We ran DFT-LDA on a neutral titanium vacancy defect (next to 6 Ge) in Ti3SiGe2 in P6_3/mmc (36-atom cell) and found that its D(E) averaged from about 0.4 eV below to about 0.4 eV above EF is 0.501 states/eV per atom.